Computed values

## MgZrAuZn in F-43m, no. 216, on the lattice of MgZrAuAg
DFT (PBEsol) results
lowest optical-branch frequency at the BZ center (negative for an imaginary mode): 93.74 cm-1

## SrMn2P2 in P-3m1
PET-OMat-S (machine-learned potential) results
lowest optical-branch frequency at the BZ center (negative for an imaginary mode): 128.9 cm-1

## ordered Ba$_{1.5}$Sr$_{0.5}$Ag$_{2}$Se$_{3}$ in Cm, no. 8, -1.5% biaxial strain in the (100) plane, other dimensions held
HSE06 hybrid DFT results
lowest optical-branch frequency at the BZ center (negative for an imaginary mode): 39.91 cm-1

## K$_{3}$Ta$_{2}$BiO$_{9}$ in P-3m1, no. 164, +0.75% biaxial strain in the (0001) plane
r2SCAN meta-GGA results
lowest optical-branch frequency at the BZ center (negative for an imaginary mode): 130.9 cm-1

## Lu$_{2}$PbCl$_{2}$ in R-3m, no. 166
r2SCAN+D3(BJ) results
lowest optical-branch frequency at the BZ center (negative for an imaginary mode): 72.88 cm-1

## Ga$_{2}$Al$_{5}$P$_{4}$Bi$_{3}$ in R3m, no. 160
DFT (PBEsol) results
lowest optical-branch frequency at the BZ center (negative for an imaginary mode): 22.68 cm-1

## BeCd$_{2}$O$_{3}$ in Imm2, no. 44
r2SCAN meta-GGA results
lowest optical-branch frequency at the BZ center (negative for an imaginary mode): 66.31 cm-1

## MgSn2S2Se in I4/mmm
PET-OMAD-S (machine-learned potential) results
lowest optical-branch frequency at the BZ center (negative for an imaginary mode): 27.61 cm-1